Simulation summary

TMS-capped α-cristobalite SiO₂(101) (2.4 OTMS/nm², 2.4 OH/nm²), etch step (*O)Si(CH3)3 + HF(g) + HF(g) → *OH + HF(g) + SiF(CH3)3(g) (HF breaking the last Si-O back bond, with a second HF as the proton's relay), periodic surface cell, 1.63 nm² in area by rev-vdW-DF2//r²SCAN+rVV10 (remark: not checked against measurements) -> E_ads of both molecules together before reaction (negative if bound) -1.26 eV, reaction energy at infinite separation of both reactants and products -0.54 eV, ΔE from separated reactants to adsorbed products, prior to desorption -1.29 eV, energy required to desorb both product molecules into the gas phase 0.75 eV